Calculated properties

cubic NaBr(100)/cubic ZnTe(110) stack; r2SCAN+rVV10; ideal work of separation 0.232 J/m2; minimum interfacial distance 2.76 Å; interface dipole barrier -0.738 eV